Computed values

Crystal  Space group  Functional  Remark  Formation energy [eV/atom]
Hf3N8TiZr4  P3m1, #156  r²SCAN  -  -1.86
AlHfZr4  Amm2, #38  GGA-PBEsol  -  -0.14
Mg4NiO8Zn3  P3m1, #156  GGA-PBEsol  -  -1.91
C2Hf4N3Nb  I4mm, #107  r2SCAN+SOC  doubtful: it includes the strain energy of another functional's geometry  -1.51
AlH6Pr  R-3m, #166  r²SCAN  doubtful: it includes the strain energy of another functional's geometry  -0.43
Mo5Ta4W  P4/mmm, #123  HSE  doubtful: it includes the strain energy of another functional's geometry  -0.19
Cu3InSe4  I-42m, #121  LDA  doubtful: it includes the strain energy of another functional's geometry  -0.27
MoO8VW2  Cmm2, #35  HSE  doubtful: it includes the strain energy of another functional's geometry  -2.02
V4W5  I4/mmm  SevenNet-l3i5 (machine-learned potential)  -  -0.10
VFe2Sn2Pb  Cmmm  GAM  doubtful: it includes the strain energy of another functional's geometry  0.29
Pb2SSe  Cm  HSE  doubtful: it includes the strain energy of another functional's geometry  -0.58
Ba2PdSr3  Immm, #71  r²SCAN  -  -0.23
O3PtSe  P2_1/m, #11  rev-vdW-DF2  -  -0.63
Ag2In3La3Rh  P-62m, #189  PET-OMAD-S (machine-learned potential)  -  -0.56
Sc6SiZn5  Cmmm, #65  GGA-PBEsol  -  -0.46
HgPbSSe  P2/m, #10  GGA-PBEsol  -  -0.23
SnSi4C2Ge3  Imm2  PET-MAD-S 1.6 (machine-learned potential)  -  0.28
Al2Ni3Ru2Si3  Amm2, #38  r²SCAN  -  -0.58
CuPdAu7  P312  r²SCAN  -  -0.04
TiCoP  Pnma  LDA  doubtful: it includes the strain energy of another functional's geometry  -1.26
Fe3Ni3Pt  I4mm, #107  r²SCAN  -  -0.07
elpasolite CrF6K2Na  -  GGA-PBEsol  -  -2.82
AsAu2O8P  P-4, #81  r²SCAN  -  -1.09
VRe2O8  P-3m1  r²SCAN  doubtful: it includes the strain energy of another functional's geometry  -1.86
FeRhTa4  P4/mcc, #124  SevenNet-0 (machine-learned potential)  -  -0.33
Ca2LaTaO6  C2/m  HSE  -  -3.17
Y2Ag2TeS3  Cm  r²SCAN  -  -1.44
TaCo2  Fd-3m  PET-OMat-S (machine-learned potential)  -  -0.23
Co4Ir4Nb3Ti  Imm2, #44  r²SCAN  -  -0.42
La3Ni4Si2  C2/m, #12  SevenNet-0 (machine-learned potential)  -  -0.61
Al5NbRu6  Immm, #71  r²SCAN  -  -0.74
I3Tl  Pnma, #62  r2SCAN+SOC  doubtful: it includes the strain energy of another functional's geometry  -0.52